First-principles data

According to B3LYP-D4/C-PCM, the intermediate in the aqueous cleavage of the B-O bond of BF2-OSi(OH)3 (a cluster model of borosilicate glass) by H2PO4⁻ (3 further explicit waters, etchant at 1 mol/L, associative path; at this point: adduct) has a B-O distance (bond to the leaving group) of 1.436 Å.